Calculated properties

## crystalline Zr3HfC4 on amorphous Al2O3
r2SCAN with HSE06 band edges results
remark: a learned potential made the glass; doubtful
ΦBp: 3.804 eV

## GaSb(100)/PdSe(001) interface
r2SCAN+rVV10 results
ideal work of separation (W_sep): 1.68 J/m²
shortest interfacial contact distance: 2.40 Å
interface dipole (ID): -0.90 eV

## Al(100)/AgYTe2(001) interface
r2SCAN+rVV10 results
remark: this method failed a lab check: work of separation
ideal work of separation (W_sep): 0.54 J/m²

## IrO2(110)/Ba2OTe(001) interface
r2SCAN+rVV10 results
shortest interfacial contact distance: 2.42 Å
interface dipole (ID): 2.52 eV

## β-AlGa0.75In0.25O3/β-In0.5Al1.5O3 interface on a (001) β-Ga2O3 substrate
a dielectric-dependent hybrid+SOC results
Ec(β-In0.5Al1.5O3) - Ec(β-AlGa0.75In0.25O3): 0.243 eV
calculated band gap of β-AlGa0.75In0.25O3: 5.706 eV
calculated band gap of β-In0.5Al1.5O3: 6.107 eV

## amorphous P0.9Be0.1O2.35 on 3C-SiC
dielectric-dependent PBE0 results
remark: a learned potential made the glass; this method failed its lab check
calculated gate dielectric bandgap: 9.383 eV

## Sn(110)/hexagonal MoS2(0001) interface
r2SCAN+rVV10 results
remark: this method failed a lab check: work of separation
ideal work of separation (W_sep): 0.38 J/m²

## Au(001) on Li2CO3(001) (zabuyelite structure)
r2SCAN+rVV10 results
remark: this method failed a lab check: a work of adhesion's change between two substrates
separation work: 0.43 J/m²
effective work of adhesion min(W_sep, 2γ_metal): 0.43 J/m²
θc: 134 degrees

## a-HfO2/crystalline TaW interface, with 7 interfacial O atoms per nm²
r²SCAN results
remark: a learned potential made the glass; this method failed its lab check
effective work function of the metal on the dielectric: 4.181 eV

## Ta2Se on ZnSe(001)
r2SCAN with HSE06 band edges results
remark: this method failed its lab check
ΦBn: 1.48 eV
ΦBp: 0.81 eV

## AuZn on 4H-SiC(0001)
r2SCAN with HSE06 band edges results
remark: this method failed its lab check
ΦBn: 1.57 eV
ΦBp: 1.56 eV

## monolayer SnS2 on TiN(100)
r2SCAN+rVV10 results
energy per unit area to separate the interface into unrelaxed slabs: 1.125 J/m²
monolayer–substrate separation: 2.698 Å
WF of the contact: 2.904 eV
vacuum level change (sheet-covered minus bare surface): 2.157 eV

## a-ZrO2/CdSr interface
r²SCAN results
remark: a learned potential made the glass; this method failed a lab check: effective work function on HfO₂
effective work function of the metal on the dielectric: 3.553 eV

## P63/mmc Ta4AlC3(0001) on Pnma LaYO3(001)
r2SCAN+rVV10 with HSE06 band edges results
remark: this method failed a lab check: a barrier's change between two metals on one substrate
ΦBn: 2.15 eV
ΦBp: 4.21 eV

## W in Ag at 450 K
r²SCAN results
grain boundary segregation free energy: -0.033 eV
solute segregation energy at the strongest trapping site: -0.082 eV
volume change per solute atom: -0.340 Å³

## amorphous SiO2/largely crystalline HfO2 with a mixed oxide layer of 75% Be and 25% Ti
r²SCAN results
remark: a learned potential made the glass
threshold voltage shift ΔVth: 0.125 V
thickness increment Δt: 1.446 Å
energy per cation relative to the crystalline oxide: 0.411 eV

## interface between Ir(001) and CoSi(001)
r2SCAN+rVV10 results
remark: this method failed its lab check
separation work: 4.77 J/m²
effective work of adhesion min(W_sep, 2γ_metal): 4.77 J/m²
θc: 70 degrees

## film of ZnSnSb2(110) on HgCdTe2(112) [zincblende (110)], coincidence cell 4
r2SCAN+rVV10 with HSE06 band edges results
remark: not checked against measurements
Ev(ZnSnSb2) - Ev(HgCdTe2): 0.41 eV
Ec(ZnSnSb2) - Ec(HgCdTe2): 0.34 eV

## NbC(100)/PbSe(100) interface
r2SCAN+rVV10 results
remark: this method failed a lab check: work of separation
ideal work of separation (W_sep): 0.93 J/m²

## PdSn4 on AlGaN2(000-1)
r²SCAN results
interfacial energy: 1.72 J/m²

## LaOBr(001)/TiC(100) interface
r2SCAN+rVV10 results
remark: this method missed its lab check
out-of-plane static dielectric constant of the film: 11.1

## MoSi2(001) deposited on Zr3GeO8(001)
r2SCAN+rVV10 with HSE06 band edges results
remark: this method failed a lab check: a barrier's change between two metals on one substrate
ΦBn: 1.62 eV
ΦBp: 4.10 eV

## ZrCr2/AlGaN2(10-10) interface
r2SCAN with HSE06 band edges results
remark: this method failed its lab check
ΦBn: 1.78 eV
ΦBp: 2.40 eV

## film of MgSiAs2(101) on CdSiAs2(101), coincidence cell 3
r2SCAN+rVV10 with HSE06 band edges results
remark: not checked against measurements
Ev(MgSiAs2) - Ev(CdSiAs2): -0.39 eV
Ec(MgSiAs2) - Ec(CdSiAs2): -0.09 eV